First-principles data

r²SCAN run on Th2N2S [P-3m1, trigonal] finished: vibrational free energy at 50 K = 50 meV per atom, vibrational free energy at 100 K = 47 meV per atom, vibrational free energy at 200 K = 33 meV per atom, vibrational free energy at 298 K = 11 meV per atom, vibrational free energy at 600 K = -97 meV per atom, vibrational free energy at 1000 K = -298 meV per atom
r²SCAN run on Heusler Au2ZrIn [Fm-3m] finished: vibrational free energy at 50 K = 16 meV per atom, vibrational free energy at 100 K = 7 meV per atom, vibrational free energy at 200 K = -25 meV per atom, vibrational free energy at 298 K = -69 meV per atom, vibrational free energy at 600 K = -250 meV per atom, vibrational free energy at 1000 K = -549 meV per atom